Au2Ag7Sn3 in Amm2, Li atom occupying an Au lattice site, 1 of 6 replaced | GGA-PBEsol | lattice constant a 9.440 Å | lattice parameter b 3.032 Å | cell length c 15.74 Å | average distance from the impurity site to the 12 nearest atoms 2.979 Å | lattice volume change on a per-atom basis -0.120 %
ZrNbCAs in P-3m1 | r²SCAN | lattice constant a 3.395 Å | cell length c 12.28 Å
Ag2CdSiS4 in Pmn21, Ga substituting for Cd, 1 in 4 | r²SCAN | lattice constant a 7.764 Å | lattice parameter b 6.976 Å | cell length c 6.559 Å | average distance from the impurity site to the 4 nearest atoms 2.508 Å | lattice volume change on a per-atom basis -0.197 %
Ga2SSe2 in I41md | r²SCAN | lattice constant a 7.006 Å | cell length c 11.27 Å
calcium titanate-type MgAl2O4, Na atom occupying an Al lattice site, with 25% sodium | r²SCAN | lattice constant a 2.766 Å | lattice parameter b 9.433 Å | cell length c 9.921 Å | average distance from the impurity site to the 6 nearest atoms 2.262 Å | lattice volume change on a per-atom basis 8.518 %
CsAsF4 in C2 | r²SCAN | lattice constant a 8.366 Å | lattice parameter b 4.933 Å | cell length c 6.758 Å | density 3.732 g/cm^3 | average distance from each atom to its closest neighbor 2.029 Å | mean Cs–neighbor distance (10 nearest neighbors) 3.211 Å
HfPdIn in P31m, Pb atom occupying an In lattice site, 1 of 9 replaced | r²SCAN | lattice constant a 7.586 Å | cell length c 3.450 Å | average distance from the impurity site to the 4 nearest atoms 2.784 Å | lattice volume change on a per-atom basis 0.296 %
Mg2CdZnS4 in I-42m | r²SCAN | lattice constant a 5.671 Å | cell length c 11.18 Å
YScGa, (100) thin film, around 8 Å in thickness, indices relative to the ordered structure's axes | GGA-PBEsol | lattice constant a 4.460 Å | lattice parameter b 8.163 Å | average distance from each atom to its closest neighbor 2.795 Å | thickness d from the bottommost to the topmost atom 6.417 Å
Cs2CuAuBr6 in I4/mmm | r²SCAN | lattice constant a 7.672 Å | cell length c 11.31 Å
BaCuAlSi2 in I-4m2, Sn substituting for Si, 1 in 10 | r²SCAN | lattice constant a 4.418 Å | cell length c 10.43 Å | average distance from the impurity site to the 5 nearest atoms 2.774 Å | lattice volume change on a per-atom basis 2.656 %
Zr6VTe2 in P-62m | r²SCAN | lattice constant a 7.799 Å | cell length c 3.707 Å
YScIn2N4 in P2/m, Pb atom occupying a Sc lattice site, 1 of 4 replaced | GGA-PBEsol | lattice constant a 5.660 Å | lattice parameter b 3.356 Å | cell length c 5.798 Å | average distance from the impurity site to the 6 nearest atoms 2.438 Å | lattice volume change on a per-atom basis 2.404 %
TaRhSi in Pnma, Ti atom occupying a Ta lattice site, 1 of 8 replaced | r²SCAN | lattice constant a 6.363 Å | lattice parameter b 3.744 Å | cell length c 7.287 Å | average distance from the impurity site to the 15 nearest atoms 2.934 Å | lattice volume change on a per-atom basis -0.153 %
infinite-layer CaCuO2, Rh atom occupying a Cu lattice site, 1 of 8 replaced | r²SCAN | lattice constant a 3.852 Å | cell length c 3.170 Å | average distance from the impurity site to the 4 nearest atoms 1.973 Å | lattice volume change on a per-atom basis 1.178 %
ScAl2N3 in P3m1 | r²SCAN | lattice constant a 3.233 Å | cell length c 15.50 Å
chalcopyrite MgSiN2 in I-42d | HSE | lattice constant a 6.490 Å | lattice parameter b 6.490 Å | cell length c 7.985 Å | density 3.176 g/cm^3 | average distance from each atom to its closest neighbor 1.832 Å | mean Mg–neighbor distance (4 nearest neighbors) 2.092 Å [experiment: MgSiN2 (Pna21): density = 3140 kg/m³ (ceramic, 300 K)]
UCo2Ge2 in I4/mmm, Cu atom occupying a Co lattice site, 1 of 10 replaced | GGA-PBEsol (remark: doubtful) | lattice constant a 3.973 Å | cell length c 9.643 Å | lattice volume change on a per-atom basis 0.623 %
InGa2AlP4 in I-4, Si substituting for P, 1 in 16 | r²SCAN | lattice constant a 5.562 Å | cell length c 11.23 Å | average distance from the impurity site to the 4 nearest atoms 2.453 Å | lattice volume change on a per-atom basis 0.597 %
hcp Ni in P63/mmc | GGA-PBEsol | lattice constant a 2.445 Å | cell length c 4.021 Å [experiment: a = 2.495, c = 4.048 Å (hcp, 298 K)]
HfAuAl in P-6m2 | r²SCAN | lattice constant a 4.424 Å | cell length c 3.165 Å
BaRh2Zn2 in I4/mmm | r²SCAN | lattice constant a 4.545 Å | cell length c 9.906 Å
SiGe in R3, B substituting for Si (site 3 of 4), 1 in 24 | r²SCAN | lattice constant a 6.722 Å | cell length c 19.26 Å | average distance from the impurity site to the 4 nearest atoms 2.122 Å | lattice volume change on a per-atom basis -1.812 %
Sr2Ca2Au in C2/m, K substituting for Sr, 1 in 12 | r²SCAN (remark: doubtful: the cells may differ in a second way, such as a distortion that only some of them made, so their differences needn't come from the stated change) | lattice constant a 8.468 Å | lattice parameter b 13.87 Å | cell length c 8.067 Å | average distance from the dopant site to its nearest neighbor 3.315 Å | lattice volume change on a per-atom basis 1.031 %
Ca2Sn3O8 in C2/m, Ga atom occupying a Sn lattice site (site 1 of 2), 1 of 6 replaced | r²SCAN | lattice constant a 11.37 Å | lattice parameter b 6.297 Å | cell length c 5.274 Å | average distance from the impurity site to the 6 nearest atoms 1.999 Å | lattice volume change on a per-atom basis -1.786 %
Mo2S2SeTe in R3m | r²SCAN+rVV10 | lattice constant a 3.297 Å | cell length c 38.92 Å
Ti2TaMo2 in R-3m | r²SCAN | lattice constant a 4.507 Å | cell length c 13.99 Å | density 9.481 g/cm^3 | average distance from each atom to its closest neighbor 2.679 Å | smallest interatomic separation 2.606 Å
wolframite-type ScNbO4, La atom occupying a Sc lattice site, 1 of 4 replaced | r²SCAN | lattice constant a 4.937 Å | lattice parameter b 5.682 Å | cell length c 5.207 Å | average distance from the impurity site to the 6 nearest atoms 2.388 Å | lattice volume change on a per-atom basis 4.429 %
Sc3Pd12Al in P4/mmm | r²SCAN | lattice constant a 3.962 Å | cell length c 15.69 Å
NpOBr in P4/nmm | rev-vdW-DF2 | lattice constant a 3.986 Å | cell length c 7.309 Å | density 9.523 g/cm^3 | average distance from each atom to its closest neighbor 2.600 Å | mean Br–neighbor distance (17 nearest neighbors) 3.476 Å
SrAu3Ga2 in P6/mmm | r²SCAN (remark: doubtful: the k-mesh, or the interpolation on it, may be too coarse) | lattice constant a 5.883 Å | cell length c 4.121 Å | mean Sr–neighbor distance (18 nearest neighbors) 3.526 Å
Y4InS2 in P21/m, Ge atom occupying an In lattice site, 1 of 4 replaced | r²SCAN | lattice constant a 3.960 Å | lattice parameter b 13.44 Å | cell length c 6.818 Å | average distance from the impurity site to the 6 nearest atoms 3.006 Å | lattice volume change on a per-atom basis -1.368 %